{"formula": "dried amorphous SiO2, with strained, exposed Si and 1.4 free OH per nm²", "case": "reaction SiH4 → SiH3* + H* (opening one of the surface's Si-O bonds), 1.45 nm² cell", "xc": "r2SCAN+rVV10", "remark": "one patch of a glass that a learned potential made; the slab has a lower form", "Si–O separation at the saddle point for the bond that forms [Å]": 2.12, "H–Si separation at the saddle point for the bond that forms [Å]": 1.68, "Si–H separation at the saddle point for the bond that breaks [Å]": 1.59, "O–Si separation at the saddle point for the bond that breaks [Å]": 1.79, "lower bound on the imaginary frequency of the transition state [cm^-1]": 142, "zero-point correction to the TS energy referenced to the separated reactants [eV]": 0.08}